surface step CH3C(CH)O* + O* → CH3C(C)O* + OH* on the (111) face of nickel by r2SCAN+rVV10//rev-vdW-DF2 (remark: the same calculation in rev-vdW-DF2 missed its lab check) -> activation barrier from the separately adsorbed reactants 1.29 eV